gas-phase reaction Ir(CO)3 → Ir(CO)2 + CO | a collision-limit estimate on PBE0-D3(BJ) (remark: not checked against measurements; spin-orbit coupling is treated only roughly) | log10 k∞ (s⁻¹), upper bound, 200 °C: -0.6 | log10 k∞ (s⁻¹), upper bound, 300 °C: 2.4 | log10 k∞ (s⁻¹), upper bound, 400 °C: 4.5
diamond (carbon), Zn_C | HSE | ZPL position for hole capture by a center of charge -2: 3.02 eV | Franck–Condon relaxation energy on hole trapping by the -2 charge state: 0.13 eV | mean phonon energy of the q → q + 1 hole-capture transition with q = -2: 124 meV | Huang–Rhys factor (lower bound) for hole capture in the -2 charge state: 1.1 | classical nonradiative hole-trapping barrier (defect charge -2 before capture): 15.73 eV | emission peak energy for radiative hole capture in charge state -2: 2.89 eV
bare (111)-oriented copper surface, N atom (in C3H11AlN; bonded to 3 C and Al) of reacted AlH3(NMe3) (split into C3H11AlN (on Cu) and H (on Cu)), 1.14 nm⁻² coverage | r²SCAN on r²SCAN+rVV10 geometries (remark: other products may be lower) | ground-state partial charge on N from Bader analysis: -1.27 e
amorphous In-Zn oxide (In:Zn = 1:3), O atom (bonded to 4 Zn; 3.58 Å from the defect) at interstitial H (charge +1; as a hydroxyl; nearest metals Zn at 2.5 Å, Zn at 2.5 Å, Zn at 2.5 Å, Zn at 2.6 Å and Zn at 2.7 Å) | r²SCAN (remark: such values missed their lab check; a learned potential made the glass) | ¹⁷O quadrupole coupling constant (C_Q): 2.66 MHz | electric field gradient asymmetry parameter: 0.80
near-interface N vacancy in Si3N4/Si(111), 4.2 Å into a-Si3N4 from interface 2, 3 Si neighbors (EF = E_VBM of Si, μ set by N2 molecules) | r²SCAN (remark: one site in one model; includes a wider rearrangement of the stack; not converged with the cell's size; not checked against measurements) | formation energy, charge state 0: 2.59 eV | formation energy, charge state -1: 3.98 eV
(Li, Zr)-codoped w-GaN with Li on 4.17% and Zr on 8.33% of cation sites, cell and ions relaxed to zero stress, one Ga42Zr4Li2N48 SQS cell, single ferroelectric domain | HSE (remark: not checked against measurements) | piezoelectric stress coefficient e33: 1.06 C/m2 | piezoelectric stress coefficient e31: -0.44 C/m2 | piezoelectric stress coefficient e15: -0.28 C/m2 | e31,f: -0.77 C/m2
HCl adsorption on OH- and H-covered Ge(100)-2×1, one OH and one H per dimer, all OH on the same side of the row, intact molecule, surface coverage 0.78 nm^-2 | rev-vdW-DF2//r²SCAN+rVV10 (remark: not checked against measurements; at best metastable, as a reacted form is lower in r2SCAN+rVV10) | binding energy to the surface (negative if bound): -0.39 eV
β-Si3N4 in P63/m, interstitial N, charge +1, C1 symmetry, local vibrational mode: the 2nd highest of 2, mainly a stretch of Si-N, in a phonon gap | r²SCAN (remark: its lab check passed, but had no case like this; the structure may be metastable in r2SCAN; may lie within the host's longitudinal optical band) | harm. freq.: 773 cm^-1 | harmonic LVM frequency (defect nitrogen as ¹⁵N instead of ¹⁴N): 760 cm^-1